Calculated properties

TiN(111), with a full layer of O in the places of the next N, after adsorbing 6.5 F per nm² (0.93 nm² cell) was studied in rev-vdW-DF2//r²SCAN+rVV10 (remark: a rebuilt layer, which a real surface needn't reach), where its electronic work function equals 6.49 eV and its change in work function from the unmodified surface equals 0.68 eV.

Within DFT-r2SCAN, a Zn atom (bonded to 4 O; 3.08 Å from the defect) at an O vacancy (charge +2; the missing O was bonded to 2 Ga and 1 Zn; nearest metals Zn at 2.6 Å, Ga at 3.0 Å, Zn at 3.1 Å, Ga at 3.1 Å and In at 3.1 Å) in amorphous multicomponent oxide with In, Ga and Zn cations in a mole ratio of 1:1:4 (remark: such values missed their lab check; a learned potential made the glass; includes a lasting rearrangement of the glass; the sign means little, as η is near 1) is found to have a ⁶⁷Zn NMR quadrupolar coupling parameter C_Q of 16.2 MHz and an EFG asymmetry parameter η of 0.90.